First-principles data

Q: What does HSE06 give for hexagonal MoTe2?
A: The calculated largest spacing between adjacent energy levels near the Fermi level is 1.148 eV and the calculated occupied-unoccupied gap is 1.148 eV.
Measurements on it find a band gap of 1.0 eV (single crystal, resistivity versus temperature).

Task: estimate the PBE result for Mn(Zn) in MgCdZnO3 (P3m1) (substituted fraction x = 1/4).
Answer: unit cell dimension a 3.147 Å, c-axis lattice parameter 7.839 Å, doped-site bond distance d_avg, averaged over the 6 nearest neighbours 2.202 Å and relative change in volume per atom 0.786 %